Computed values

Within r2SCAN, LiAu$_{6}$Fe$_{2}$ (space group C2/m) is found to have a net magnetization of 0.78 μ_B/atom.
Hg$_{4}$Mg$_{2}$SSe$_{5}$ (space group P3m1) (under biaxial strain of -3% in the (0001) plane, other dimensions fixed) was studied in ωB97X, where its calculated direct band gap equals 4.634 eV.